CaRh2InSi in #107, at 5 GPa; DFT (LDA); calculated energy gap: 0.0 eV
ScAg3As2O8 in #12; B3PW91; calculated energy gap: 2.9 eV
Cu4Ni2Sn3Sb3 in #155, +3% biaxial strain in the (11-20) plane; HISS; calculated energy gap: 0.0 eV
RbMgBi in P4/nmm; DFT-HSE06; calculated energy gap: 0.9 eV
RhCuAl2 in #225; DFT-PBEsol; calculated energy gap: 0.0 eV
MgZnSb2O7 in #5; DFT-HSE06; calculated energy gap: 3.7 eV
SrO2 in #15, -1.5% biaxial strain in the (001) plane; DD-RSH-CAM; calculated energy gap: 7.3 eV
Ga5AlP5As in #156; MN12-SX; calculated energy gap: 2.0 eV